DFT results

| Crystal | Space group | Functional | Remark | Total magnetic moment per atom [μB/atom] |
|---|---|---|---|---|
| DyNiSb2 | P4/nmm | r2SCAN meta-GGA | 4f moments left out | 0.0 |
| AlNbMoO7 | P-3m1 | r2SCAN+rVV10 | - | 0.0 |
| rhombohedral CuScO2 | - | r2SCAN meta-GGA | - | 0.0 |
| YNi4PSe4 | P3 | r2SCAN+rVV10 | the magnetic order is undecided | 0.1 |
| Zn3ZrO5 | P63/mmc | r2SCAN meta-GGA | - | 0.0 |
| LiHgBi | F-43m | r2SCAN+rVV10 | - | 0.0 |
| Mn3GaO6 | Ia-3 | r2SCAN+U | - | 0.0 |
| LaAg3SnO5 | C2/m | r2SCAN+rVV10 | - | 0.0 |
| CoPtGa2O6 | Pnnm | r2SCAN+U | the magnetic order is undecided | 0.0 |
| CoGe2Se6 | C2/m | r2SCAN+rVV10 | - | 0.0 |
| Cs2CeO3 | Cmc21 | r2SCAN+rVV10 | - | 0.0 |
| MnFe3O2(PO4)2 | C2 | r2SCAN+U | - | 0.0 |
| GeSbSe4 | C2/m | r2SCAN+rVV10 | - | 0.0 |
| YCoMnF7 | P212121 | r2SCAN+U | - | 0.0 |
| NbCu4 | Pmma | r2SCAN meta-GGA | - | 0.0 |
| BaSnRuO5 | R-3m | r2SCAN meta-GGA | the magnetic order is undecided | 0.0 |
| Zn4BeTe5 | R3m | HSE06+D3 | - | 0.0 |
| Sc2Mn3Co | P63/mmc | DFT (PBEsol) | - | 0.0 |
| CoZn2 | I4/mmm | r2SCAN meta-GGA | - | 0.0 |
| BaCdAlF7 | P21/c | r2SCAN meta-GGA | - | 0.0 |
| Ba2CrMn2P2O2 | I4/mmm | r2SCAN meta-GGA | - | 0.0 |
| LaW2As5 | P4/mmm | r2SCAN+rVV10 | - | 0.0 |
| HfCrSn2 | Cmcm | r2SCAN meta-GGA | - | 0.0 |
| BaCr2RuO6 | P312 | r2SCAN+U | - | 0.2 |